Calculated properties

nitrided SiO2 on the (0001) and (000-1) faces of 4H-SiC, C atom (bonded to 4 Si at 1.83 to 1.90 Å; 2.2 Å from the defect's centre; 4.0 Å into the 4H-SiC from the interface at the Si face (0001) of 4H-SiC) at interstitial H (charge -1; 2.5 Å into the 4H-SiC from the interface at the Si face (0001) of 4H-SiC) in a stack by PBEsol ΔSCF on HSE06 geometries (remark: atoms' shifts narrowly missed their lab check; one small model of the interface) -> defect-induced shift in the C 1s binding energy of the same atom -0.68 eV, initial-state component of the C 1s CLS vs. the same atom in the defect-free cell -0.68 eV, final-state relaxation contribution to the C 1s BE shift vs. the same atom with no defect 0.00 eV
decomposition of adsorbed CHC(CF3)(O)O to adsorbed CF3C(O)O and adsorbed CH on the Ir(100) surface by rev-vdW-DF2 (remark: this method missed its lab check) -> activation barrier relative to the adsorbed reactant 0.57 eV
H/Ge(100)-(2×1) with H-Ge-Ge-H dimers, etch step (*Ge)2(*GeH)GeF + H2O(g) → (*Ge)2GeF(OH) + *GeH2 (H2O breaking the Ge-Ge dimer bond), 1.28 nm² cell by HSE06-D3(BJ)//r²SCAN+rVV10 with a ωB97M-V cluster correction (remark: not checked against measurements) -> reactant adsorption energy (negative if bound) -0.42 eV
Si, Al–Au defect pair (AlSi–AuSi), charge 0, spin 1, about C3v symmetry, nucleus: Al with 3 Si at 2.43 Å and 1 Au at 2.56 Å, part of the defect, 2.56 Å from the atom with the most spin by PBEsol on HSE06 geometries (remark: the ground state is unsure; the isotropic part lacks core polarization) -> a_iso(²⁷Al) -4.91 MHz, ²⁷Al dipolar hyperfine coupling b (A∥ = a_iso + 2b) -0.54 MHz
gas-phase ion-pair formation e⁻ + PMe2(OiPr) → PMe(OiPr)⁺ + CH3⁻ + e⁻ by r²SCAN-D4//ωB97X-D3(BJ) (remark: not checked against measurements) -> thermodynamic threshold (T = 0 K) 9.85 eV
CoCl2 + HI → CoHCl2I (gas phase, oxidative addition) by PBE0-D3(BJ) on a saddle from the learned potential OrbMol-v2 (remark: not checked against measurements; DFT didn't confirm this saddle) -> transition-state electronic energy relative to the separated reactants (quartet path) 162.9 kJ/mol
α-Al2O3 (space group R-3c, rhombohedral), interstitial Mo (Mo_i), charge +1, spin 1/2, about Ci symmetry, nucleus: Al with 6 O at 1.80 to 2.17 Å and 1 Mo at 2.26 Å, 2.26 Å from the atom with the most spin, mean of 2 alike by DFT-HSE06 -> ²⁷Al quadrupolar coupling constant -10.5 MHz, asymmetry of the EFG tensor 0.07, net unpaired spin inside the atomic Voronoi polyhedron 0.003 electrons, PAW-sphere s spin population of the atom -0.003 electrons, l = 1 component of the spin population in the atom's PAW sphere -0.002 electrons, integrated d spin density inside the atomic PAW sphere 0.001 electrons
CoSi2 (space group Fm-3m, cubic), added Ni atom, having taken the site of one Co, which it pushed off by RPBE (remark: not checked against measurements; a lower pair with a displaced host atom isn't counted) -> formation energy above that of the most favorable Ni site, at the Co-rich extreme where the formation energy of a native defect falls to zero 0.09 eV, formation energy above that of the most favorable Ni site, at the Si-rich extreme where the formation energy of a native defect falls to zero 1.00 eV, formation energy relative to the most stable Ni site, at the midpoint of the chemical potential range 0.55 eV
pristine (-111) facet of m-ZrO2, surface Zr atom (bonded to 6 O, and to N of the adsorbate; 0.8 Å below the adsorbate-free surface's top heavy atom; one of 2 alike) beside intact adsorbed Ta(NMe2)5, coverage 0.75 per nm² by r²SCAN on r²SCAN+rVV10 geometries (remark: partly dissociated, with a bond stretched by over 18%) -> net Bader charge of the zirconium atom in the ground state 2.65 e, Bader charge on core-ionised Zr, counting the hole's positive charge 2.67 e, range of initial-state Zr 3d5/2 core-level shifts among like atoms (max − min) 0.06 eV
As-dimer-terminated (2×2)-GaAs(100) with a single H on every dimer, etch step *Ga + *AsH + HF(g) + HF(g) → *Ga-F + *AsH-H + HF(g) (HF splitting its H-F bond over Ga and AsH, with a second HF as the proton's relay), 1.28 nm² cell by transition-state theory on HSE06-D3(BJ)//r²SCAN+rVV10 (remark: not checked against measurements) -> log10(k/s⁻¹) from the adsorbed state at 25 °C -6.9, log10(k/s⁻¹) from the adsorbed state at 250 °C 1.2, log10(k/s⁻¹) from the adsorbed state at 600 °C 5.6
MgAl2O4 spinel (space group Fd-3m), interstitial Ta by DD-RSH-CAM (remark: a lower state may be missing; spin-orbit coupling matters here, and is left out; less sure for a partly filled d or f shell; a charge may not be stable; the host's gap may be too wide; this method missed its lab check) -> (0/−) defect level above the top of the valence band 8.37 eV, (0/−) defect level below the bottom of the conduction band 0.87 eV, (−/2−) defect level above the top of the valence band 8.39 eV, (−/2−) defect level below the bottom of the conduction band 0.85 eV, (2−/3−) defect level above the top of the valence band 9.02 eV, (2−/3−) defect level below the bottom of the conduction band 0.21 eV
BAs (space group F-43m) doped with O to 2.3×10²¹ cm⁻³ (6.25% substitution of As), periodic array of neutral dopants, at the undoped r2SCAN lattice, site symmetry mm2, no spin-orbit coupling by TASK on r²SCAN geometries (remark: not checked against measurements; the conduction band edge is ill-defined) -> shift upon doping of the lowest component of the split minority-spin CBM -0.258 eV, spectral weight, lowest split CBM level (minority spin) 45 %, ΔE_CBM (doped − undoped, 2nd-lowest sublevel, minority spin) 0.523 eV, spectral weight of the next-to-lowest minority-spin level formed by the splitting of the bottom of the conduction band 8 %, energy shift with doping of the third-lowest level split from the conduction band edge (minority spin) 0.683 eV, third-lowest split CB-edge level spectral weight, minority spin 36 %
NiSi (space group Pnma, orthorhombic), Al_Si–C_Ni pair with C off-center, MnP type structure, 96-site supercell, 4.13 Å apart, on lattice sites 3.48 Å apart, sharing 1 host neighbour, C beside 4 Si and 1 Ni by DFT-r2SCAN -> change in total relaxation volume on association of the two defects 0.4 Å^3, largest shift in position of any host atom 0.67 angstrom, QTAIM atomic charge q(Al) 1.96 e, minimum Al-Ni distance 2.38 angstrom, off-center displacement of Al 0.11 angstrom, QTAIM atomic charge q(C) -2.54 e
POF3(ads) → PF2O(ads) + F(ads) on the Pt(111) surface by r²SCAN+rVV10//rev-vdW-DF2 (remark: the same calculation in rev-vdW-DF2 missed its lab check; the saddle is mainly another motion than the bond's breaking) -> activation barrier relative to the adsorbed reactant 0.59 eV, TS energy vs. gas-phase reactant 0.13 eV
AlCl3(ads) → AlCl2(ads) + Cl(ads) on Al-terminated Ni2Al3(10-11) by RPBE//rev-vdW-DF2 (remark: this method puts whole depositions too far uphill) -> reaction energy at infinite separation of the adsorbed species -0.02 eV
acid-hydrolysis transition state for the Mo-O bond of MoO2(OH)-OMoO2OH (MoO3 cluster) with H3O⁺ in water, 6 further explicit waters, etchant at 1 mol/L, hydrolysis; at this point: Mo-O breaks by B3LYP-D4/C-PCM -> length of the Mo–O bond to the leaving group 2.614 angstrom, imaginary frequency (absolute value) 77 cm⁻¹